Calculated properties

| Compound | Symmetry | System | Functional | Remark | Highest optical phonon frequency at Γ [1/cm] |
|---|---|---|---|---|---|
| AlKO3 | P4mm | - | SevenNet-0 (machine-learned potential) | without LO-TO splitting | 661 |
| LaMnSbO6 | P312 | -2% biaxial strain in the (10-10) plane | DFT-HSE06 | without LO-TO splitting | 724 |